Simulation summary

Calculations on ZnBeO₂ (I-42d) with hybrid DFT (HSE06) yield a theoretical band gap of 4.60 eV. With hybrid DFT (HSE06), we obtain for KLiO (I4/mmm) a theoretical band gap of 2.86 eV. Calculations on PbSn₂As₂ (R-3m) with r²SCAN+rVV10 yield a theoretical band gap of 0.00 eV. Calculations on zincblende MgS with GW (G0W0@r²SCAN) yield a theoretical band gap of 5.55 eV. With DD-RSH-CAM with spin-orbit coupling, we obtain for 2H-LiTaS₂ a theoretical band gap of 1.15 eV. With DFT (r2SCAN), we obtain for LaMgRh (Pnma) a theoretical band gap of 0.00 eV. Calculations on Ca₂Ti₃O₈ (C2/m) with DD-r²SCANH yield a theoretical band gap of 5.25 eV. Calculations on Fe₂Zn₁₁ (I-43m) with DFT (r2SCAN) yield a theoretical band gap of 0.00 eV. Calculations on Cs6CdSe4 (P63mc) with DD-r²SCANH with spin-orbit coupling yield a theoretical band gap of 3.32 eV. With hybrid DFT (HSE06), we obtain for PdTe₅ (P2/m) a theoretical band gap of 0.00 eV. Calculations on Mg₂ZnSeS₂ (Cmc2₁) with hybrid DFT (HSE06) yield a theoretical band gap of 3.81 eV. With hybrid DFT (HSE06), we obtain for laurionite-type Sr(OH)I a theoretical band gap of 4.87 eV.